First-principles data

* methylated amorphous SiO2 with 2.8 × 10¹⁴ Si-CH3/cm² and 1.4 × 10¹⁴ OH/cm² (SiOCH model), (ethylcyclopentadienyl)(pyrrolyl)ruthenium adsorbed on a full inhibitor layer of (dimethylamino)trimethylsilane (bound by SiMe3(NMe2) + H* → SiC3H9* + C2H7N; 0.7 per nm²), 1.45 nm² supercell: HSE06-D3(BJ)//r²SCAN+rVV10 (remark: not checked against measurements; one patch of a glass that a learned potential made; the slab may have a lower form) adsorption energy of the intact molecule, negative when bound -0.75 eV